Simulation summary

compound	system	functional	remark	result
surface-chlorinated monoclinic HfO₂(1̄11), Cl coverage 2.3 terminal + 6.9 bridging per nm²	one impact of a neutral 50 eV Ar atom, incident along the normal, aimed at a point 0.1 Å from the highest Hf atom, on a line that passes 0.10 Å from Hf at the top and 1.27 Å from O 1.5 Å below the top, slab at 0 K	r2SCAN molecular dynamics	one trajectory, not a mean	greatest recoil energy of any of the slab's Cl atoms 1.73 eV
low-cristobalite SiO₂(101) (single-silanol coverage: 4.9 nm⁻²)	band of the C-O stretch of CO bonded to Ru (the higher in wavenumber of 2 such; one mode per cell) at the reacting site after the step O-Ru(C5H5)(CO)2* + H2O → O-Ru(OH)(CO)2* + CpH (earlier: RuCpEt(CO)2 binds at O-H and loses Et as C2H6), supercell cross-section 1.6 nm²	DFT (PBEsol)	the product may have lower forms	mean length of the stretching bonds 1.155 Å